Q: What does r2SCAN+rVV10 give for the (001) surface of HfSe3 (P21/m) (ending in 2 Se over Hf)?
A: The cleavage energy is 21.3 meV/Å² and the tensile surface stress averaged over directions is 0.0 N/m.

Task: estimate the r2SCAN+rVV10 result for the (0001) surface of MoSeS (P-3m1) (ending in Se over Mo).
Answer: cleavage energy 22.3 meV/Å² and tensile surface stress averaged over directions 0.1 N/m

Task: estimate the r2SCAN+rVV10 result for the BiN2F3 (001) surface (P21/m, #11) (N termination above N and 2 F).
Answer: cleavage energy 15.6 meV/Å² and tensile surface stress averaged over directions 0.0 N/m

Q: What does r2SCAN+rVV10 give for the ordered InSe0.75S0.25 (010) surface (Pmn21, #31) (2 In termination above 2 Se)?
A: The cleavage energy is 12.2 meV/Å² and the tensile surface stress averaged over directions is -0.1 N/m.

Task: estimate the r2SCAN+rVV10 result for the HfTeSe (100) surface (C2/m, #12) (Te termination above Se).
Answer: cleavage energy 19.7 meV/Å² and tensile surface stress averaged over directions 0.0 N/m

Task: estimate the r2SCAN+rVV10 result for the 1T-HfTe2 (0001) surface (P-3m1, #164) (Te termination above Hf).
Answer: cleavage energy 20.7 meV/Å² and tensile surface stress averaged over directions 0.0 N/m

Task: estimate the r2SCAN+rVV10 result for the AuP10 (011) surface (P-1, #2) (P termination above 3 P).
Answer: cleavage energy 20.0 meV/Å² and tensile surface stress averaged over directions 0.1 N/m

Q: What does r2SCAN+rVV10 give for a (0001)-oriented surface of sulphotsumoite (Bi3Te2S) (S termination above Bi)?
A: The cleavage energy is 18.9 meV/Å² and the tensile surface stress averaged over directions is 0.2 N/m.

Q: What does r2SCAN+rVV10 give for the MnPd2O6 (0001) surface (P-31m, #162) (3 O termination above MnPd2)?
A: The cleavage energy is 26.8 meV/Å² and the tensile surface stress averaged over directions is 0.3 N/m.

Task: estimate the r2SCAN+rVV10 result for the As2Te2Se (0001) surface (R-3m, #166) (Te termination above As).
Answer: cleavage energy 21.9 meV/Å² and tensile surface stress averaged over directions 0.2 N/m

Q: What does r2SCAN+rVV10 give for a (010)-oriented surface of Ge2O3(SO4) (Pmn21, #31) (O (out of 3 O) termination above S, 2 O (out of 3 O) and O)?
A: The cleavage energy is 14.0 meV/Å², the filled surface states above valence top is 0.26 eV and the tensile surface stress averaged over directions is 0.2 N/m.

Q: What does r2SCAN+rVV10 give for the beta-PbO (100) surface (Pbcm, #57) (Pb termination above O)?
A: The cleavage energy is 24.2 meV/Å² and the tensile surface stress averaged over directions is 0.0 N/m.

Task: estimate the r2SCAN+rVV10 result for the SnS (010) surface (Cmc21, #36) (Sn termination above S).
Answer: cleavage energy 32.2 meV/Å² and tensile surface stress averaged over directions 0.0 N/m

Task: estimate the r2SCAN+rVV10 result for the ordered Zr0.5Ti0.5Te2 (001) surface (P2/m, #10) (2 Te termination above ZrTi).
Answer: cleavage energy 23.2 meV/Å² and tensile surface stress averaged over directions 0.1 N/m

Q: What does r2SCAN+rVV10 give for the (001) surface of LaOI (P4/nmm) (ending in I over La)?
A: The cleavage energy is 16.9 meV/Å² and the tensile surface stress averaged over directions is 0.1 N/m.

Q: What does r2SCAN+rVV10 give for the BaPb2(CO3)2F2 (0001) surface (R-3m, #166) (Pb termination above CO3)?
A: The cleavage energy is 31.8 meV/Å², the empty surface states below conduction bottom is 0.16 eV and the tensile surface stress averaged over directions is 0.7 N/m.

Q: What does r2SCAN+rVV10 give for the PtTe (0001) surface (R-3m, #166) (Te termination above Pt)?
A: The cleavage energy is 39.9 meV/Å² and the tensile surface stress averaged over directions is 0.6 N/m.

Task: estimate the r2SCAN+rVV10 result for the (010) surface of orthorhombic SiAs2 (Pbam) (ending in As over 2 As).
Answer: cleavage energy 21.3 meV/Å² and tensile surface stress averaged over directions -0.1 N/m

Q: What does r2SCAN+rVV10 give for the Y2Ti2O5Te2 (001) surface (I4/mmm, #139) (Te termination above Y)?
A: The cleavage energy is 22.4 meV/Å² and the tensile surface stress averaged over directions is 0.2 N/m.

Q: What does r2SCAN+rVV10 give for the (001) surface of Nb5Se2 (I4/mmm) (ending in Se over Nb)?
A: The cleavage energy is 33.9 meV/Å² and the tensile surface stress averaged over directions is 0.3 N/m.

Q: What does r2SCAN+rVV10 give for the (011) surface of CuP10 (P-1) (ending in P over 3 P)?
A: The cleavage energy is 20.4 meV/Å² and the tensile surface stress averaged over directions is 0.1 N/m.

Q: What does r2SCAN+rVV10 give for the C6H7BrN2O3Pb (001) surface (P21/c, #14) (H termination above 2 H (out of H2N), N (out of H2N), C and C)?
A: The cleavage energy is 29.3 meV/Å² and the tensile surface stress averaged over directions is 0.1 N/m.

Task: estimate the r2SCAN+rVV10 result for the Ta5Se2 (001) surface (I4/mmm, #139) (Se termination above Ta).
Answer: cleavage energy 34.2 meV/Å² and tensile surface stress averaged over directions 0.2 N/m

Q: What does r2SCAN+U+rVV10 give for the MnSb2F12 (001) surface (P-1, #2) (F termination above F, F and Sb)?
A: The cleavage energy is 18.2 meV/Å² and the tensile surface stress averaged over directions is 0.0 N/m.

Q: What does r2SCAN+rVV10 give for the 1T-GeI2 (0001) surface (I termination above Ge)?
A: The cleavage energy is 14.5 meV/Å² and the tensile surface stress averaged over directions is 0.0 N/m.

Task: estimate the r2SCAN+rVV10 result for the (100) surface of SiS2 (P21/c) (ending in S over S and Si).
Answer: cleavage energy 14.7 meV/Å² and tensile surface stress averaged over directions 0.0 N/m

Task: estimate the r2SCAN+rVV10 result for the In4(P2S6)3 (100) surface (P21/c, #14) (9 S termination above 3 P).
Answer: cleavage energy 16.8 meV/Å² and tensile surface stress averaged over directions 0.0 N/m

Task: estimate the r2SCAN+rVV10 result for the Zr2PS2 (0001) surface (R-3m, #166) (S termination above Zr).
Answer: cleavage energy 21.6 meV/Å² and tensile surface stress averaged over directions 0.0 N/m

Task: estimate the r2SCAN+rVV10 result for the C2H3KS3 (100) surface (P21/c, #14) (H termination above 2 H, C and 2 S).
Answer: cleavage energy 15.9 meV/Å² and tensile surface stress averaged over directions 0.0 N/m

Q: What does r2SCAN+rVV10 give for the o-SiP2 (001) surface (Pnma, #62) (P termination above 2 P)?
A: The cleavage energy is 21.3 meV/Å² and the tensile surface stress averaged over directions is -0.1 N/m.

Task: estimate the r2SCAN+rVV10 result for the TaS2 (0001) surface (P63/mmc, #194) (S termination above Ta).
Answer: cleavage energy 15.2 meV/Å² and tensile surface stress averaged over directions -0.2 N/m

Q: What does r2SCAN+rVV10 give for the GeAs2Te4 (0001) surface (R-3m, #166) (Te termination above As)?
A: The cleavage energy is 21.0 meV/Å² and the tensile surface stress averaged over directions is 0.4 N/m.